Simulation summary

| Compound | Space group | Functional | Remark | Formation energy [eV/atom] |
|---|---|---|---|---|
| ScClBr2 | C2/m | rVV10 | - | -2.1 |
| Ag4SrAs2 | R-3m | LDA | - | -0.3 |
| cubic Sr3InO | Pm-3m | TM | - | -1.3 |
| orthorhombic Hf2Ta2C3N | Pmmm | LDA | doubtful: it includes the strain energy of another functional's geometry | -1.1 |
| trigonal IrPtCu2Al4 | P3m1 | GGA-PBEsol | - | -0.6 |
| monoclinic In2AlGaN3Sb | Pm | HSE | - | -0.1 |
| monoclinic ZrHfSe2Te2 | P2/m | r2SCAN+rVV10 | - | -1.3 |
| rhombohedral SrAg2Zn | R-3m | rev-vdW-DF2 | - | -0.2 |
| tetragonal VFe2Cu | I-4m2 | vdW-DF-cx | doubtful: it includes the strain energy of another functional's geometry | 0.0 |
| hexagonal Be5Ti | P6/mmm | SevenNet-l3i5 (machine-learned potential) | - | -0.2 |
| trigonal CaMg7O8 | P3m1 | BEEF-vdW | - | -2.7 |
| rhombohedral Pt2Pb3Se2Te3 | R3m | GGA-PBEsol | - | -0.3 |
| tetragonal Au2Cu | I4/mcm | HSE | doubtful: it includes the strain energy of another functional's geometry | 0.0 |
| Ge3SbGaTe6 | R3m | HSE | doubtful: it includes the strain energy of another functional's geometry | -0.1 |
| monoclinic IrSnS | P21/c | BLYP | doubtful: it includes the strain energy of another functional's geometry | -0.3 |
| tetragonal TiTaNbC3 | P4mm | SOGGA | - | -0.8 |
| cubic LiAgTe | F-43m | rSCAN | - | -0.6 |
| CdPb3Ga4O10 | P1 | r²SCAN | - | -1.6 |
| CaZn2Si | R-3m | BEEF-vdW | - | -0.1 |
| tetragonal RbKAu2C4 | I4/mmm | GGA-PBEsol | - | 0.3 |
| tetragonal ordered CdSe0.5Te0.5 | I-42d | PET-OMat-S (machine-learned potential) | - | -0.5 |
| tetragonal Ti3VC2N2 | P4mm | optB86b-vdW | - | -1.4 |
| Cs3AuC4N4 | R3c | HSE | - | -0.2 |
| monoclinic Ba6Bi2SbBr3 | C2/m | r²SCAN | - | -1.8 |
| cubic CaZn3 | Pm-3m | MACE-MPA-0 (machine-learned potential) | - | -0.1 |
| Sr2WAlO6 | Fm-3m | HSE | - | -2.7 |
| orthorhombic La2AlSi | Amm2 | MS0 | - | -0.6 |
| CsRbTe | F-43m | GGA-PBEsol | - | -1.0 |
| orthorhombic Sc2Ru3Sn | Cmmm | r2SCAN+SOC | - | -0.5 |
| orthorhombic Cr2NiAu3Pd2 | Fmmm | GGA-PBEsol | - | 0.1 |
| trigonal Ti3S4Te2 | P3m1 | LDA | doubtful: it includes the strain energy of another functional's geometry | -1.2 |
| tetragonal Sc2CoAl8 | P4/mmm | HSE | doubtful: it includes the strain energy of another functional's geometry | -0.5 |